Relaxed structures from a DFT study of N on As's site next to Te on As's site in GaAs (F-43m)

They can include metastable forms, forms that only their symmetry keeps from distorting, and reference structures, such as a clean host or a free molecule. Many lattices were held, and may come from another functional. Learned potentials proposed many of the starting structures, and made any amorphous part.

A supercell with the defect (30 As, 32 Ga, 1 N and 1 Te atoms, charge +1), relaxed in r2SCAN:
64
Lattice="0 0 -11.3358 11.3362 0 0 0 -11.3362 0" pbc="T T T"
Ga 8.46 -8.459 -11.331
Ga 11.213 -11.213 -11.212
As 4.259 -7.029 -9.983
As 1.497 -4.282 -9.972
As 7.029 -4.26 -9.983
As 4.282 -1.497 -9.972
As 1.439 -9.898 -9.894
As 7.084 -9.923 -9.921
As 9.923 -7.084 -9.921
As 9.897 -1.439 -9.894
Ga 0 -8.488 -8.485
Ga 5.671 -8.48 -8.529
Ga 2.854 -5.684 -8.497
Ga 8.48 -5.671 -8.529
Ga 5.685 -2.855 -8.498
Ga 0.047 -2.841 -8.529
Ga 2.841 -0.047 -8.529
Ga 8.488 0.001 -8.485
As 4.258 -9.932 -7.089
As 9.921 -9.921 -7.087
As 1.434 -7.082 -7.084
As 7.087 -7.087 -7.087
As 4.265 -4.265 -7.076
As 9.932 -4.259 -7.089
As 1.434 -1.434 -7.085
As 7.082 -1.434 -7.084
Ga 2.85 -8.466 -5.653
Ga 8.506 -8.506 -5.675
Ga 5.681 -5.68 -5.654
Ga 2.843 -2.843 -5.662
Ga 8.467 -2.85 -5.653
Ga 0.006 -0.005 -5.691
Ga 0.037 -5.682 -5.647
Ga 5.682 -0.037 -5.648
As 1.408 -9.896 -4.275
As 7.083 -9.921 -4.254
As 9.92 -7.083 -4.253
As 9.896 -1.408 -4.275
As 4.26 -7.025 -4.184
As 1.504 -4.286 -4.196
As 7.025 -4.26 -4.184
As 4.286 -1.504 -4.197
Ga 2.954 -11.227 -2.954
Ga 11.227 -2.953 -2.954
Ga 0.037 -8.451 -2.838
Ga 5.683 -8.489 -2.842
Ga 8.488 -5.683 -2.841
Ga 8.451 -0.037 -2.839
Ga 3.066 -5.476 -2.614
Ga 5.476 -3.065 -2.614
As 4.285 -9.904 -1.402
As 9.885 -9.885 -1.447
As 1.496 -7.023 -1.42
As 7.027 -7.027 -1.425
N 4.289 -4.289 -1.405
As 9.904 -4.285 -1.402
Te 1.479 -1.479 -1.391
As 7.023 -1.496 -1.419
Ga 5.495 -5.495 -0.202
Ga 3.183 -3.182 -0.107
Ga 2.839 -8.486 -0.003
Ga 0.024 -5.687 0
Ga 8.486 -2.839 -0.003
Ga 5.688 -0.023 0

A supercell with the defect (30 As, 32 Ga, 1 N and 1 Te atoms, charge +1), relaxed in HSE06:
64
Lattice="0 0 -11.3358 11.3362 0 0 0 -11.3362 0" pbc="T T T"
Ga 8.459 -8.459 -11.333
Ga 11.214 -11.214 -11.213
As 4.261 -7.028 -9.985
As 1.498 -4.28 -9.975
As 7.027 -4.261 -9.985
As 4.28 -1.498 -9.975
As 1.439 -9.898 -9.895
As 7.085 -9.923 -9.922
As 9.923 -7.084 -9.922
As 9.898 -1.439 -9.895
Ga 0 -8.489 -8.485
Ga 5.671 -8.48 -8.529
Ga 2.855 -5.684 -8.499
Ga 8.48 -5.671 -8.53
Ga 5.684 -2.855 -8.499
Ga 0.047 -2.841 -8.53
Ga 2.841 -0.047 -8.53
Ga 8.489 0 -8.485
As 4.257 -9.932 -7.09
As 9.921 -9.921 -7.087
As 1.434 -7.081 -7.084
As 7.086 -7.086 -7.087
As 4.262 -4.262 -7.077
As 9.932 -4.258 -7.09
As 1.432 -1.433 -7.086
As 7.081 -1.433 -7.084
Ga 2.85 -8.465 -5.653
Ga 8.506 -8.506 -5.673
Ga 5.679 -5.679 -5.655
Ga 2.842 -2.842 -5.662
Ga 8.465 -2.85 -5.653
Ga 0.005 -0.005 -5.689
Ga 0.038 -5.68 -5.647
Ga 5.68 -0.038 -5.647
As 1.409 -9.897 -4.274
As 7.082 -9.921 -4.254
As 9.921 -7.082 -4.253
As 9.897 -1.409 -4.274
As 4.258 -7.023 -4.183
As 1.507 -4.286 -4.194
As 7.023 -4.258 -4.183
As 4.286 -1.507 -4.194
Ga 2.954 -11.23 -2.953
Ga 11.231 -2.954 -2.953
Ga 0.04 -8.451 -2.837
Ga 5.682 -8.489 -2.841
Ga 8.489 -5.682 -2.841
Ga 8.451 -0.039 -2.837
Ga 3.069 -5.473 -2.608
Ga 5.473 -3.069 -2.608
As 4.283 -9.905 -1.402
As 9.885 -9.885 -1.448
As 1.497 -7.021 -1.42
As 7.025 -7.025 -1.425
N 4.29 -4.29 -1.403
As 9.904 -4.283 -1.402
Te 1.482 -1.482 -1.391
As 7.021 -1.497 -1.42
Ga 5.492 -5.492 -0.205
Ga 3.187 -3.187 -0.11
Ga 2.839 -8.487 -0.002
Ga 0.024 -5.688 0
Ga 8.487 -2.839 -0.002
Ga 5.688 -0.023 0

A supercell with the defect (30 As, 32 Ga, 1 N and 1 Te atoms, charge +1), relaxed in PBEsol:
64
Lattice="0 0 -11.3358 11.3362 0 0 0 -11.3362 0" pbc="T T T"
Ga 11.213 -11.214 -11.213
As 4.259 -7.026 -9.986
As 1.499 -4.281 -9.974
As 7.025 -4.26 -9.987
As 4.281 -1.499 -9.974
As 1.439 -9.898 -9.894
As 7.084 -9.922 -9.923
As 9.922 -7.084 -9.923
As 9.897 -1.44 -9.893
Ga 8.489 -11.335 -8.486
Ga -0.001 -8.489 -8.486
Ga 5.67 -8.479 -8.53
Ga 2.856 -5.683 -8.498
Ga 8.479 -5.669 -8.53
Ga 5.683 -2.855 -8.498
Ga 0.049 -2.841 -8.531
Ga 2.841 -0.049 -8.531
As 4.257 -9.932 -7.09
As 9.919 -9.919 -7.087
As 1.433 -7.082 -7.085
As 7.086 -7.086 -7.088
As 4.263 -4.263 -7.075
As 9.932 -4.258 -7.09
As 1.434 -1.434 -7.085
As 7.082 -1.434 -7.085
Ga 2.85 -8.466 -5.652
Ga 8.505 -8.505 -5.673
Ga 5.68 -5.679 -5.654
Ga 2.842 -2.842 -5.659
Ga 8.466 -2.849 -5.652
Ga 0.004 -0.004 -5.692
Ga 0.04 -5.681 -5.645
Ga 5.681 -0.039 -5.646
As 1.406 -9.896 -4.277
As 7.082 -9.921 -4.254
As 9.92 -7.082 -4.254
As 9.896 -1.406 -4.276
As 4.258 -7.023 -4.183
As 1.509 -4.29 -4.193
As 7.023 -4.258 -4.183
As 4.29 -1.509 -4.193
Ga 2.952 -11.231 -2.953
Ga 11.232 -2.951 -2.953
Ga 5.68 -8.491 -2.842
Ga 0.04 -8.45 -2.838
Ga 8.491 -5.68 -2.841
Ga 8.45 -0.04 -2.838
Ga 3.073 -5.473 -2.605
Ga 5.473 -3.073 -2.605
As 9.884 -9.883 -1.451
As 4.284 -9.906 -1.401
As 1.499 -7.022 -1.42
As 7.023 -7.023 -1.428
N 4.29 -4.289 -1.405
As 9.906 -4.284 -1.4
Te 1.483 -1.482 -1.385
As 7.022 -1.499 -1.42
Ga 5.489 -5.489 -0.208
Ga 3.187 -3.188 -0.111
Ga 2.839 -8.489 -0.002
Ga 8.459 -8.458 0.001
Ga 0.025 -5.689 0
Ga 8.489 -2.839 -0.002
Ga 5.689 -0.025 0

A supercell with the defect (30 As, 32 Ga, 1 N and 1 Te atoms, charge +1), relaxed in RPBE:
64
Lattice="0 0 -11.3358 11.3362 0 0 0 -11.3362 0" pbc="T T T"
Ga 11.212 -11.212 -11.214
As 4.263 -7.028 -9.986
As 1.496 -4.279 -9.973
As 7.027 -4.264 -9.986
As 4.278 -1.496 -9.973
As 1.442 -9.899 -9.892
As 7.085 -9.922 -9.922
As 9.922 -7.085 -9.922
As 9.899 -1.442 -9.892
Ga -0.001 -8.489 -8.487
Ga 5.668 -8.48 -8.529
Ga 2.856 -5.684 -8.499
Ga 8.48 -5.668 -8.53
Ga 5.684 -2.856 -8.499
Ga 0.05 -2.844 -8.529
Ga 2.844 -0.049 -8.529
Ga 8.489 0.001 -8.487
As 4.258 -9.933 -7.088
As 9.919 -9.919 -7.087
As 1.433 -7.082 -7.085
As 7.086 -7.086 -7.088
As 4.262 -4.262 -7.076
As 9.933 -4.258 -7.088
As 1.434 -1.434 -7.085
As 7.082 -1.434 -7.085
Ga 2.851 -8.467 -5.653
Ga 8.505 -8.505 -5.673
Ga 5.68 -5.679 -5.655
Ga 8.467 -2.851 -5.653
Ga 2.842 -2.841 -5.66
Ga 0.004 -0.004 -5.693
Ga 0.04 -5.679 -5.645
Ga 5.679 -0.04 -5.646
As 1.404 -9.897 -4.276
As 7.082 -9.921 -4.254
As 9.921 -7.082 -4.254
As 9.897 -1.405 -4.276
As 4.253 -7.024 -4.186
As 1.51 -4.292 -4.192
As 7.024 -4.253 -4.185
As 4.292 -1.51 -4.193
Ga 2.952 -11.231 -2.954
Ga 11.231 -2.951 -2.954
Ga 5.679 -8.49 -2.843
Ga 0.04 -8.45 -2.836
Ga 8.491 -5.679 -2.843
Ga 8.45 -0.039 -2.836
Ga 3.068 -5.477 -2.61
Ga 5.477 -3.067 -2.61
As 9.884 -9.883 -1.452
As 4.284 -9.906 -1.399
As 1.498 -7.023 -1.423
As 7.024 -7.025 -1.426
N 4.289 -4.289 -1.406
As 9.906 -4.284 -1.399
Te 1.479 -1.479 -1.383
As 7.023 -1.498 -1.423
Ga 5.493 -5.494 -0.203
Ga 3.18 -3.18 -0.106
Ga 2.838 -8.489 -0.002
Ga 8.458 -8.458 -0.001
Ga 0.024 -5.689 0
Ga 8.489 -2.838 -0.002
Ga 5.689 -0.024 0
